Calculated properties

Ta₃WMo₂ (space group P4/mmm, #123), (101) surface, 6.1 Å film
functional: HSE06
computed band gap: 0.00 eV

Ta₂WGe₃Si₃ (space group C2, #5), (001) surface, 6.6 Å film
functional: optB88-vdW
remark: doubtful: it includes the strain energy of another functional's geometry
surface energy: 1.91 J/m2

HfRh₆Ge₃P (space group P6̄m2, #187), germanium-site gallium, 1 in 9
functional: PBEsol
density of states within about 0.4 eV of the Fermi level: 0.455 states/eV per atom

Mg3Zn2In (space group P4/mmm), (110) surface, 4.6 Å film
functional: PBEsol
remark: doubtful
density of states within about 0.2 eV of the Fermi level: 0.544 states/eV per atom

HfZrIrNi (space group F4̄3m, #216)
functional: r2SCAN+rVV10
computed band gap: 0.00 eV

Ti₄SiBi₂ (space group I4/mcm, #140), (101) surface, 8.9 Å film
functional: r2SCAN
work function: 3.78 eV

Ba₂Cu₆P₃ (space group P6̄2m, #189), (101̄0) surface, 6.7 Å film
functional: r2SCAN
surface energy: 0.64 J/m2

Mg4Ag3Sn (space group R-3m), (11-20) surface, 11.8 Å film
functional: HSE06
density of states within about 0.2 eV of the Fermi level: 0.307 states/eV per atom

Ta₅Rh (space group P4/mmm, #123), tantalum-site niobium (site 2 of 3), 1 in 20
functional: r2SCAN
substitution energy: 0.08 eV

Ti₂CAs (space group R3̄m, #166), (112̄0) surface, 7.9 Å film
functional: HSE06
computed band gap: 0.00 eV

HfCo₂B₂ (space group I4/mmm, #139)
functional: mBEEF
remark: doubtful: it includes the strain energy of another functional's geometry
energy of formation: -0.64 eV/atom

Al₂GeTe (space group I4̄2d, #122)
functional: PBEsol
remark: without LO-TO splitting
top optical phonon: 381 cm-1

Zn₂SiO₄ (space group I4̄2m, #121), (100) surface, 7.1 Å film
functional: LDA
electron affinity: 5.49 eV

Ga₉NAs₈ (space group P31m, #157), neutral vacant arsenic site (site 1 of 3), 36-atom cell, from the pure elements
functional: r2SCAN
defect formation energy: 3.19 eV

Ag2SnGeSi2P6 (space group P1)
functional: r2SCAN
energy of formation: -0.07 eV/atom

SrAgCu₂Sb₂ (space group P3̄m1, #164), (101̄0) surface, 7.6 Å film
functional: HISS
density of states within about 0.2 eV of the Fermi level: 0.310 states/eV per atom